Calculated properties

- gaseous Si(NEtMe)(OMe)3, name: (ethylmethylamino)trimethoxysilane: binary-encounter-Bethe (BEB) theory on G0W0 levels//ωB97X-D3(BJ) (remark: not checked against measurements) total EI cross section (10 eV) 0.199 Å², total EI cross section (12 eV) 0.802 Å², total EI cross section (15 eV) 3.11 Å², total EI cross section (20 eV) 9.06 Å², total EI cross section (30 eV) 18.3 Å², total EI cross section (50 eV) 26.3 Å²
- InGaZnO4 (R3m) doped with lutetium to 7.7×10²⁰ atoms/cm³ (6.25% of the gallium sites), crystalline, Ga and Zn in distinct layers, ordered neutral dopants, lattice constants fixed at pristine r2SCAN values, SOC neglected: TASK on r²SCAN geometries (remark: not checked against measurements) doping-induced valence band edge shift (aligned at the host cores) 0.008 eV, unfolded spectral weight of the valence band maximum 99 %, percentage contribution of lutetium to the valence band maximum (VBM) 0.2 %, doping-induced conduction band edge shift (aligned at the host cores) 0.069 eV, fraction of spectral weight preserved at the conduction band edge 98 %, Lu share of the CB edge 0.7 %
- beta-Ga2O3 (space group C2/m), beryllium-calcium pair (Be_Ga–Ca_Ga), defect charge -1, Ga_4c and Ga_6c sites, C1 point symmetry: RPBE at r²SCAN's lattice mean Be–O distance (defect Be to 4 O neighbours) 1.653 angstrom
- TiSi2 (space group Cmcm), interstitial V: optB86b-vdW on r²SCAN geometries (remark: not checked against measurements) dissolution energy of V, referenced to bulk V 2.61 eV
- RuSi (space group Pm-3m), interstitial iron atom (Fe_i): PBEsol on r²SCAN geometries (remark: not checked against measurements) dissolution energy of Fe, referenced to bulk Fe 5.68 eV
- Si0.5Ge0.5(100) decorated with OH on each dimer's Si atom and H on its Ge atom, zigzag along the row, band of the antisymmetric N-C stretch of CH3 bonded to N (3 modes per cell) at the reacting site after the step O-H* + Hf(NMe2)4 → O-Hf(NMe2)3* + HNMe2, A_cell = 1.2 nm²: r²SCAN+rVV10 (remark: not checked against measurements; one random arrangement of the alloy; the product may have lower forms) infrared intensity per cell for polarization perpendicular to the surface 38 km/mol
- oxygen interstitial close to the amorphous Al2O3/amorphous SiO2 interface, 2.0 Å deep in the amorphous Al2O3 measured from interface #1, number of Al bonds 3 for charge +2 e and 4 for charge -2 e: HSE (remark: one site in one model; the defect moves or rebonds away from this site; this method missed its lab check) Fermi-contact term A_iso for O-17, atom of highest spin density, q = +1 -55.6 MHz
- Si2CN4 (space group Aea2), Sc on C's site: r²SCAN number of singly occupied orbitals in the +3 charge state 0.0, number of singly occupied orbitals in the +2 charge state 1, number of singly occupied orbitals in the +1 charge state 0.0, number of singly occupied orbitals in the 0 charge state 1, number of singly occupied orbitals in the -1 charge state 0.0, number of singly occupied orbitals in the -2 charge state 1
- amorphous SrTiO3, reaction Ti-O + NH3 → Ti-NH2 + H-O of one molecule with one Ti-O bond, mean over 3 typical bonds: PBE0-D3(BJ) on r²SCAN+rVV10 geometries (remark: the same calculation in r2SCAN+rVV10 missed its lab check on reaction energies; a learned potential made the glass; the search is unsure in glasses with a metal; at some sites the attacked bond doesn't fully break) energy of reaction from the separated gas molecule and glass, negative when energetically favored 1.10 eV
- bare Mo(110) surface, band of the C-H stretch of CH bonded to two C and two Mo (mixed with the antisymmetric C-H stretch of CH3 bonded to C; one mode per cell) at the reacting site after the step Pt(MeCp)Me3 → Pt(MeCp)Me2* + Me*, A_cell = 1.1 nm²: r²SCAN+rVV10 (remark: such values missed their lab check in r2SCAN+rVV10; other bonds also changed, which the equation doesn't show; the product may have lower forms) harmonic normal-mode frequency 3081 cm^-1, anharmonic wavenumber estimated from a Morse potential 2946 cm^-1, harmonic wavenumber ν̃ of the deuterated analogue (D instead of H) 2269 cm^-1
- O vacancy holding one H in amorphous In-Ti oxide (In:Ti = 5:1), Fermi level at the CB minimum, reservoirs ½O2 and ½H2: HSE (remark: a learned potential made the glass; not checked against measurements; single trapped electrons weren't searched, and may be lower in hybrids) std. dev. of formation energy over sites, q = +1 0.32 eV
- interstitial H atom close to the interface of amorphous HfO2 with single-layer WSe2, 0.3 Å into monolayer WSe2 from interface 2, bonded to 1 O in charge state +1 and to 1 Se in charge state -1: r²SCAN+rVV10 (remark: one site in one model; one charge is only metastable; includes a wider rearrangement of the stack; the defect moves or rebonds away from this site; its depth differs with its charge; the same calculation in HSE06 missed its lab check) ε(+1/0) − E_VBM (monolayer WSe2) 3.20 eV, ε(+1/-1) − E_VBM (monolayer WSe2) 2.12 eV
- transition-state structure for F diffusing into TiSi(210) (Si/Ti termination), axes b < c < a, the most weakly bound atom of an adsorbed layer of 10.3 F atoms/nm² (10 per cell), with the others left on the surface, between its most stable site on the surface and that up to 2.15 Å deep: rev-vdW-DF2 magnitude of the largest host-atom displacement from all F in the simulation cell 0.78 angstrom, lattice distortion energy of the host per cell, induced by all F atoms together 3.23 eV
- polar Pca2_1 Hf0.5Zr0.5O2(001) slab between the (110) faces of two molybdenum electrodes shorted together, 8 cation planes, ordered alloy, bcc Mo strained to fit, abrupt single-domain slab, polarization taken from cubic fluorite, bottom to top, H interstitial sitting between cation planes 6 and 7 from the bottom, one per 79 Å², neutral cell: r²SCAN+rVV10 (remark: not checked against measurements; includes a change in the film far from the defect) energy to add one H relative to H2 at 0 K, uncorrected 1.17 eV
- Mo(PF3)6 on Si-terminated tetragonal MoSi2(112) with 1.2 N(CH3)2 nm⁻² preadsorbed, lateral cell area: 1.65 nm²: rev-vdW-DF2 maximum Mo-P bond length within the adsorbate 2.38 angstrom, maximum F-P bond length within the adsorbate 1.58 angstrom
- fluorinated α-Al2O3(0001), with 10.2 F per nm², reaction Al* + NMe3(g) → Al(NMe3)* at a top Al atom (originally bonded to 3 F and 3 O), in a rebuilt form of the surface, 1.37 nm² cell: rev-vdW-DF2//r²SCAN+rVV10 (remark: not checked against measurements; a state may be metastable; the surface has many rebuilt forms, and lower ones may exist) reaction energy of ligand uptake -1.62 eV
- interstitial N near the interface of SiO2 on Si3N4, 1.3 Å into the amorphous Si3N4 from interface 1, bonded to 1 N + 1 Si at charge +1, bonded to 1 N + 2 Si at charge -1: TASK (remark: one site in one model; the glass itself may hold the carrier; the same calculation in HSE06 missed its lab check) (+1/0) charge transition level above the a-Si3N4 VBM 0.16 eV
- reaction Ni(iPr-amd)2* → Ni(CH3CH(CH2)NC(CH3)NCH(CH3)CH3)(iPr-amd)* + H* on Ni/Si-terminated NiSi(010) (axes b < a < c), iPr-amd: N,N'-diisopropylacetamidinate: rev-vdW-DF2 (remark: the surface itself rearranges) C–H distance in the transition state, breaking bond 1.64 angstrom, magnitude of the imaginary frequency at the transition state in the rigid-slab approximation 848 cm^-1, Q_ads^TS (Bader, net) -1.47 e, ZPE difference between transition state and initial state -0.16 eV
- isolated ZnO(0001) slab of 7 cation planes built from the P6_3mc wurtzite phase, 2×2 cell, with 2 × (OH⁻ added on the positive face and H⁺ added on the negative face), doped with 1 In for Zn and 1 N for O per 36 Å² cell, dopants in the middle layers: r²SCAN+rVV10 (remark: not checked against measurements) solution energy (taking up bixbyite In2O3 and NH3 and giving off wurtzite ZnO and H2O) 2.365 eV per In
- AlH(iPr-amd) adsorbed on Al-terminated NiAl(100), iPr-amd: N,N'-diisopropylacetamidinate: rev-vdW-DF2 work function shift on adsorption at 1 adsorbate per 1.49 nm² -0.59 eV, highest harmonic wavenumber of the adsorbate 3036 cm^-1
- Ni at the Σ13 (320)[001] symmetric tilt grain boundary in fcc Cu, one solute atom per 0.69 nm²: r²SCAN (remark: only its sign was checked against measurements) effect of solute on work of separation, per solute atom, Rice-Wang (positive = cohesion-enhancing, negative = embrittling), ground-state solute site on either fracture surface 0.01 eV, work of separation with solute minus that without, per area (solute at the most stable site of either fracture surface) 0.00 J m-2
- alpha-quartz GeO2 (space group P3121), interstitial Ga, in the lowest form on its migration path: GGA-PBEsol (remark: a rival form or path lies close; not checked against measurements) lowest eigenvalue of the elastic dipole tensor in charge state +3, with the Fermi level at the VBM (positive for lattice expansion) -0.6 eV, middle of the three eigenvalues of the elastic dipole P, charge state q = +3, Fermi level pinned at the VBM, P > 0 for expansion 0.1 eV, highest principal component of the elastic dipole tensor, P_max (charge state +3, Fermi level at the valence band maximum, positive for expansion of the host) 3.3 eV
- one vanadium atom on free-standing monolayer 1H-MoSe2 with oxygen in place of one selenium of the upper face, binding site reached from above the sheet: r²SCAN+rVV10 Bader charge on the V atom 0.94 e, Hirshfeld moment on V 3.33 Bohr magnetons, spin moment of the whole cell (N↑ − N↓) 5 Bohr magnetons, shortest V–O interatomic distance 1.95 angstrom, shortest V–Se interatomic distance 2.57 angstrom, shortest V–Mo interatomic distance 2.84 angstrom
- β-phase Si3N4 (0001) surface with areal densities of 6.0 NH2/nm² and 6.0 NH/nm², band of the scissor of NH2 bonded to two Si (one mode per cell) at the reacting site after the step N-H* + MoF6 → N-MoF5* + HF, A_cell = 1.5 nm²: GGA-PBEsol (remark: not checked against measurements; other bonds also changed, which the equation doesn't show; the product may have lower forms; rough, from few k-points) IR intensity per cell summed over both in-plane directions 100 km/mol